DFT results

crystal, symmetry, case, method, electronic DOS in a window of about ±0.4 eV centered on the Fermi energy [states/eV per atom]
Hf4NbZn5, P4/mmm, "v_Hf^0 (next to 5 Hf, 1 Nb and 8 Zn), periodic cell with 40 atoms", r²SCAN+SOC, 0.543
AgCu9, P4/m, -, r²SCAN, 0.268
PtPdTe3Se, -, "neutral Te vacancy (site 1 of 3) in a sheet, 24-atom cell", BEEF-vdW, 0.499
Pt2Cu3Zn3, Pmmm, "v_Cu^0 (next to 2 Cu, 4 Pt and 6 Zn), periodic cell with 32 atoms", r²SCAN, 0.284